DFT results

r²SCAN predicts that Ba2MgIn (space group Cmcm) has a magnetic moment of 0.1 μ_B/atom.

Measurements on Pt3Si (phase not stated) find a formation enthalpy of -210.9 kJ/mol. r²SCAN predicts that Pt3Si (space group #127) has a heat of formation of -0.5 eV/atom.